GGA-PBEsol run on Rb2PdAgF6 (I4/mmm) finished: DOS near EF (about ±0.4 eV) = 0.279 states/eV per atom
rVV10 run on 1T-TiS₂ (P-3m1), bismuth replacing sulfur (Bi(S)), sublattice concentration 1/18 finished: DOS near EF (about ±0.4 eV) = 0.466 states/eV per atom